{"formula": "SiC", "sg": "F-43m", "case": "Ni on Si's site at the C core of the 90° Shockley partial, Burgers vector 1/6⟨112⟩, line along ⟨110⟩, glide plane (111), core structure: glide set, with the double-period reconstruction, one defect per 12.3 Å of line", "xc": "HSE06 on r2SCAN geometries", "remark": "the same calculation in r2SCAN missed its lab check in Si", "defect–dislocation interaction energy at E_F = E_g/2 above the VBM, attraction counted as positive, charge 0 at the core and -1 in bulk [eV]": 1.31, "E_b to the dislocation (q = 0, E_b > 0 attractive) [eV]": 1.51, "E_b to the dislocation (q = -1, E_b > 0 attractive) [eV]": 1.26}
{"formula": "cubic GaAs", "sg": "#216", "case": "Ga on As's site at the As core of the Lomer edge dislocation, Burgers vector 1/2⟨110⟩, line along ⟨110⟩, glide plane (001), core structure: 5/7 ring, one defect per 16.0 Å of line", "xc": "HSE06 on r2SCAN geometries", "remark": "the same calculation in r2SCAN missed its lab check in Si; may be much too strong, as the cell's other dislocations add to the shear; includes the potential of a charged line, which depends on the cell; the crystal between the cell's cores is strongly sheared", "binding energy to the dislocation, positive if they attract, Fermi level 47% of the way up the gap, charge -2 at the core and -1 in the bulk [eV]": 1.49, "E_b to the dislocation (q = -2, E_b > 0 attractive) [eV]": 1.58}
{"formula": "cubic InP", "sg": "#216", "case": "Mg on In's site at the P core of the 90° Shockley partial, Burgers vector 1/6⟨112⟩, line along ⟨110⟩, glide plane (111), core structure: glide set, with the double-period reconstruction, one defect per 16.7 Å of line", "xc": "dielectric-dependent r2SCAN hybrid on r2SCAN geometries", "remark": "the same calculation in r2SCAN missed its lab check in Si; includes the potential of a charged line, which depends on the cell", "E_b to the dislocation (q = -1, E_b > 0 attractive) [eV]": 0.60}
{"formula": "cubic Si", "sg": "#227", "case": "Zn on Si's site at the Frank partial of interstitial type, Burgers vector 1/3⟨111⟩, line along ⟨110⟩, fault plane (111), core structure: 5/7 ring, with every atom fourfold, one defect per 15.4 Å of line", "xc": "DFT (r2SCAN)", "remark": "this method missed its lab check", "defect–dislocation interaction energy at E_F = E_g/2 above the VBM, attraction counted as positive, charge 0 at the core and -1 in bulk [eV]": 1.87, "E_b to the dislocation (q = 0, E_b > 0 attractive) [eV]": 2.09}